Simulation summary

## HF2⁻ attack on Si(SiH3)3-H (a cluster representing silicon) with Si–H cleavage in water, +1 explicit H2O, [etchant] = 1 M, associative route
LC-ωPBE-D3(BJ)/SMD//B3LYP-D4 results
remark: this method missed its lab check; the change with temperature is unreliable; rough, as its top isn't a saddle; with so few waters the barrier may be far off
log₁₀(k_TST/s⁻¹) per bond (80 °C, [etchant] = 1 M): -2.6